thermal Rh ALD (CpRh(COD) + O2) on Rh(100), doses: 10 Pa for 2 s then 100 Pa for 10 s, with 5 s purges, cod: 1,5-cyclooctadiene | a mean-field microkinetic model on rev-vdW-DF2 (worse than guessing on published processes) (remark: this model missed its lab check; the model has no sink for the precursor's carbon, so any that stays limits growth; saturation is unsure, as dense layers rebuild the surface; self-limited growth) | net Rh GPC at 200 °C: 1.5 atoms/nm² | net Rh GPC at 300 °C: 1.5 atoms/nm² | net Rh GPC at 400 °C: 1.1 atoms/nm²